Calculated properties

Formula  Space group  Theory  Result  experiment
CaSbS2I  C2/m  r²SCAN+rVV10 shifted to the HSE06 gap  zero-frequency electronic refractive index 2.60; ε_∞ 6.78; 589 nm refractive index 2.88; long-wavelength birefringence 0.299; birefringence (λ = 589 nm) 0.478; threshold energy for direct absorption of 1 per micrometer 1.95 eV  -
NpLaBaO6  P-31c  r²SCAN shifted to the HSE06 gap with spin–orbit coupling  zero-frequency electronic refractive index 1.97; ε_∞ 3.87; 589 nm refractive index 2.03; long-wavelength birefringence 0.147; birefringence (λ = 589 nm) 0.163; Abbe number (ν_d) 18  -
Hg6TlSe4Br5  I4/m  r²SCAN+rVV10 shifted to the HSE06 gap  zero-frequency electronic refractive index 2.46; ε_∞ 6.06; 589 nm refractive index 2.64; long-wavelength birefringence 0.019; birefringence (λ = 589 nm) 0.027; Abbe number (ν_d) 10  -
RhRb2Cs2O4  C2/m  r²SCAN shifted to the HSE06 gap  zero-frequency electronic refractive index 1.96; ε_∞ 3.85; 589 nm refractive index 2.09; long-wavelength birefringence 0.361; birefringence (λ = 589 nm) 0.505; threshold energy for direct absorption of 1 per micrometer 2.53 eV  -
FrCl3  Pnma  r²SCAN+rVV10 shifted to the HSE06 gap  zero-frequency electronic refractive index 1.89; ε_∞ 3.58; 589 nm refractive index 1.98; long-wavelength birefringence 0.455; birefringence (λ = 589 nm) 0.553; Abbe number (ν_d) 14  -
GaPr2SbO7  Imma  r²SCAN shifted to the HSE06 gap  zero-frequency electronic refractive index 2.00; ε_∞ 3.98; 589 nm refractive index 2.03; long-wavelength birefringence 0.027; birefringence (λ = 589 nm) 0.028; Abbe number (ν_d) 37  -
TiTl3F6  Immm  r²SCAN+U shifted to the HSE06 gap  zero-frequency electronic refractive index 1.78; ε_∞ 3.15; 589 nm refractive index 1.83; long-wavelength birefringence 0.052; birefringence (λ = 589 nm) 0.083; threshold energy for direct absorption of 1 per micrometer 5.36 eV  -
Cr2Cs6O7  P2_1/c  r²SCAN+U shifted to the HSE06 gap  zero-frequency electronic refractive index 1.80; ε_∞ 3.24; 589 nm refractive index 1.84; long-wavelength birefringence 0.025; birefringence (λ = 589 nm) 0.027; Abbe number (ν_d) 25  -
AgBeCl3  P21/c  r²SCAN+rVV10 shifted to the HSE06 gap  zero-frequency electronic refractive index 1.78; ε_∞ 3.16; 589 nm refractive index 1.80; long-wavelength birefringence 0.033; birefringence (λ = 589 nm) 0.035; Abbe number (ν_d) 44  -
C4H6N4O4  P-1  r²SCAN+rVV10 shifted to the HSE06 gap  zero-frequency electronic refractive index 1.73; ε_∞ 3.00; 589 nm refractive index 1.78; long-wavelength birefringence 0.501; birefringence (λ = 589 nm) 0.568; Abbe number (ν_d) 21  -
CuC10O2N2H8S2  P-1  r²SCAN+rVV10 shifted to the HSE06 gap  zero-frequency electronic refractive index 1.94; ε_∞ 3.75; 589 nm refractive index 2.01; long-wavelength birefringence 0.587; birefringence (λ = 589 nm) 0.666; Abbe number (ν_d) 17  -
CrBiO4  P2_1/c  r²SCAN+U+rVV10 shifted to the HSE06 gap  zero-frequency electronic refractive index 2.38; ε_∞ 5.65; 589 nm refractive index 2.63; long-wavelength birefringence 0.215; birefringence (λ = 589 nm) 0.314; threshold energy for direct absorption of 1 per micrometer 2.22 eV  -
Rb2KIrO6  Fm-3m  r²SCAN shifted to the HSE06 gap  zero-frequency electronic refractive index 2.42; ε_∞ 5.87; 589 nm refractive index 3.06; threshold energy for direct absorption of 1 per micrometer 1.76 eV; calculated blueshift of the absorption onset from the bandgap 0.31 eV; threshold energy for direct absorption of 10 per micrometer 2.37 eV  -
Cr2YCsO8  P-3m1  r²SCAN shifted to the HSE06 gap  zero-frequency electronic refractive index 1.86; ε_∞ 3.46; 589 nm refractive index 1.93; long-wavelength birefringence 0.027; birefringence (λ = 589 nm) 0.023; Abbe number (ν_d) 17  -
MoFe3Sr4O12  P4/mmm  r²SCAN+U shifted to the HSE06 gap  zero-frequency electronic refractive index 2.67; ε_∞ 7.12; 589 nm refractive index 2.14; long-wavelength birefringence 0.420; birefringence (λ = 589 nm) 0.647; threshold energy for direct absorption of 1 per micrometer 1.24 eV  -
CuDy2RbS4  Cmcm  r²SCAN shifted to the HSE06 gap  zero-frequency electronic refractive index 2.36; ε_∞ 5.55; 589 nm refractive index 2.51; long-wavelength birefringence 0.126; birefringence (λ = 589 nm) 0.152; threshold energy for direct absorption of 1 per micrometer 2.53 eV  -
OsAgRbCl6  P1  r²SCAN+rVV10 shifted to the HSE06 gap  zero-frequency electronic refractive index 2.04; ε_∞ 4.18; 589 nm refractive index 2.05; long-wavelength birefringence 0.163; birefringence (λ = 589 nm) 0.261; threshold energy for direct absorption of 1 per micrometer 1.48 eV  -
C10H16ClNO4  P2_1/m  r²SCAN+rVV10 shifted to the HSE06 gap  zero-frequency electronic refractive index 1.67; ε_∞ 2.78; 589 nm refractive index 1.69; long-wavelength birefringence 0.174; birefringence (λ = 589 nm) 0.196; Abbe number (ν_d) 36  -
ZnSiN2  I-42d  r²SCAN shifted to the HSE06 gap  zero-frequency electronic refractive index 2.13; ε_∞ 4.52; 589 nm refractive index 2.17; long-wavelength birefringence 0.024; birefringence (λ = 589 nm) 0.025; Abbe number (ν_d) 39  ZnSiN2 (Pna21): refractive index 2.179 (film, at 676.4 nm, in the basal plane, TE min guided mode, assumed to be n_x)
GaS2BrO8  C2/m  r²SCAN shifted to the HSE06 gap  zero-frequency electronic refractive index 1.66; ε_∞ 2.77; 589 nm refractive index 1.69; long-wavelength birefringence 0.259; birefringence (λ = 589 nm) 0.288; Abbe number (ν_d) 41  -
CoZnGeO4  Cmcm  r²SCAN+U shifted to the HSE06 gap  zero-frequency electronic refractive index 1.94; ε_∞ 3.75; 589 nm refractive index 1.98; long-wavelength birefringence 0.075; birefringence (λ = 589 nm) 0.077; Abbe number (ν_d) 28  -
Cu2TeS3  Cc  r²SCAN shifted to the HSE06 gap  zero-frequency electronic refractive index 3.20; ε_∞ 10.3; 589 nm refractive index 4.20; long-wavelength birefringence 0.328; birefringence (λ = 589 nm) 0.647; threshold energy for direct absorption of 1 per micrometer 1.92 eV  -
CaAsS3  P2_1/c  r²SCAN shifted to the HSE06 gap  zero-frequency electronic refractive index 2.39; ε_∞ 5.71; 589 nm refractive index 2.53; long-wavelength birefringence 0.059; birefringence (λ = 589 nm) 0.069; Abbe number (ν_d) 12  -
C18H14N4O2  P-1  r²SCAN+rVV10 shifted to the HSE06 gap  zero-frequency electronic refractive index 1.88; ε_∞ 3.54; 589 nm refractive index 1.96; long-wavelength birefringence 0.534; birefringence (λ = 589 nm) 0.653; Abbe number (ν_d) 13  -
TlPTeO5  P-1  r²SCAN shifted to the HSE06 gap  zero-frequency electronic refractive index 1.89; ε_∞ 3.59; 589 nm refractive index 1.94; long-wavelength birefringence 0.125; birefringence (λ = 589 nm) 0.143; Abbe number (ν_d) 29  -
C22H24O16Pr2  P-1  r²SCAN+rVV10 shifted to the HSE06 gap  zero-frequency electronic refractive index 1.69; ε_∞ 2.86; 589 nm refractive index 1.73; long-wavelength birefringence 0.210; birefringence (λ = 589 nm) 0.239; Abbe number (ν_d) 27  -
CaNa3B5O10  P-1  r²SCAN shifted to the HSE06 gap  zero-frequency electronic refractive index 1.54; ε_∞ 2.37; 589 nm refractive index 1.55; long-wavelength birefringence 0.048; birefringence (λ = 589 nm) 0.049; Abbe number (ν_d) 70  -
triclinic H3BO3  P-1  r²SCAN+rVV10 shifted to the HSE06 gap  zero-frequency electronic refractive index 1.47; ε_∞ 2.15; 589 nm refractive index 1.47; long-wavelength birefringence 0.127; birefringence (λ = 589 nm) 0.129; Abbe number (ν_d) 93  refractive index 1.456 (sassolite, triclinic, single crystal, at 589 nm, middle principal value), size of the birefringence 0.119 (sassolite)
LaTiTaO6  C2  r²SCAN shifted to the HSE06 gap  zero-frequency electronic refractive index 2.08; ε_∞ 4.32; 589 nm refractive index 2.13; long-wavelength birefringence 0.110; birefringence (λ = 589 nm) 0.120; Abbe number (ν_d) 32  -
K2HgN2O6  C2/m  r²SCAN shifted to the HSE06 gap  zero-frequency electronic refractive index 1.62; ε_∞ 2.61; 589 nm refractive index 1.65; long-wavelength birefringence 0.217; birefringence (λ = 589 nm) 0.244; Abbe number (ν_d) 23  -
P2TeS8  C2/m  r²SCAN+rVV10 shifted to the HSE06 gap  zero-frequency electronic refractive index 2.81; ε_∞ 7.87; 589 nm refractive index 3.75; long-wavelength birefringence 0.943; birefringence (λ = 589 nm) 2.578; threshold energy for direct absorption of 1 per micrometer 2.13 eV  -
Ca2Mg(NO3)6·12H2O  R-3  r²SCAN+rVV10 shifted to the HSE06 gap  zero-frequency electronic refractive index 1.55; ε_∞ 2.40; 589 nm refractive index 1.57; long-wavelength birefringence 0.021; birefringence (λ = 589 nm) 0.023; Abbe number (ν_d) 48  -